First-principles data

HZO (space group Pc), pair made of a N dopant on an O site and a Ta dopant on a Hf site, polar orthorhombic phase, Hf and Zr in alternate (001) planes, charge -1, spin 1/2, on the O site with 2 Hf and 2 Zr at a mean 2.19 Å, about C1 symmetry, nucleus: Ta with 1 N at 2.03 Å and 6 O at 2.06 to 2.35 Å, part of the defect and with the most spin by HSE (remark: transition-metal guests' couplings missed their lab check; much of the isotropic part may be the PAW potential's error; the PAW potential made test molecules' isotropic parts too large; the orbital term is left out, and may be large; the isotropic part lacks core polarization; in a test radical the isotropic part was over 25% off the all-electron value) => principal ¹⁸¹Ta HFCC (lowest in magnitude) -324 MHz, intermediate-magnitude principal value of the ¹⁸¹Ta hyperfine coupling tensor -396 MHz, largest-magnitude principal value of A(¹⁸¹Ta) -541 MHz